First-principles data

TaBO4 (space group I41/amd)
functional: HSE06
calculated band gap: 5.30 eV

Li2Au2P2S6 (space group C2/m)
functional: optB86b-vdW
calculated band gap: 1.98 eV